- NiAs-type FeN: r2SCAN E_f 0.02 eV per atom